Simulation summary

Q: What does r2SCAN+rVV10 give for amorphous Al59Ba19Sr15Ca7 oxynitride with 29% N (remark: a learned potential made the glass)?
A: The mass per unit volume is 3.990 g/cm^3, the modulus of elasticity in tension is 93.881 GPa, the mean cation coordination number is 4.971, the mean bond length is 2.267 Å and the formation energy is -2.600 eV atom⁻¹.

Q: What does r2SCAN+rVV10 give for In17.8Ga14.3Sn6.6O61.3 glass (remark: a learned potential made the glass)?
A: The volumetric mass density is 6.29 g/cm^3.

Q: What does a learned potential give for amorphous Ge18Si17Te65?
A: The density (d) is 4.727 g/cm^3, the atomic density is 28.246 atoms/nm³ and the mean coordination number is 2.732.

Q: What does r2SCAN+rVV10 give for germanium-arsenic-tellurium-selenium glass (28 at.% Ge, 23 at.% As, 30 at.% Te and 19 at.% Se) (remark: a learned potential made the glass)?
A: The mass per unit volume is 4.972 g/cm^3, the modulus of elasticity in tension is 22.348 GPa, the mean coordination number is 2.813, the mean bond length is 2.540 Å and the formation energy is 0.007 eV atom⁻¹.